DFT results

Crystal & System & Method & Remark & E$_{ads}$ − E$_{ads}$(clean surface), positive if weaker [eV] \\
\hline
HCOOH adsorbed on Mo(110) precovered with 2.9 (CH3)3CN per nm² & 1.75 nm² cell & optB88-vdW//rev-vdW-DF2 & the same calculation in rev-vdW-DF2 missed its lab check on clean surfaces; the clean surface's cell may differ in width & 0.42 \\
OOH adsorbed on the Ir(111) surface precovered with 9.7 × 10^14 O atoms/cm² & 1.03 nm² cell & RPBE//rev-vdW-DF2 & the same calculation in rev-vdW-DF2 missed its lab check on clean surfaces; the layer rearranges into a higher form than its reference, and a lower one may exist; an adsorbed state may be short-lived; the search may have missed a lower arrangement of the layer & 0.52 \\
single H atom on the Ru(0001) surface bearing 1.9 MeC(NMe)2 per nm² & 1.59 nm² cell, Me-amd: N,N'-dimethylacetamidinate & rev-vdW-DF2 & this method missed its lab check on clean surfaces; the clean surface's cell may differ in width & 0.09 \\